At the DD-RSH-CAM level, F in an interstitial position in Ge4SeS3 in P-1 (chemically ordered alloy) shows a distance from the F atom to its nearest neighbour, Ge (charge +1) of 1.71 Å and a distance from the F atom to its nearest neighbour, Ge (charge -1) of 2.05 Å.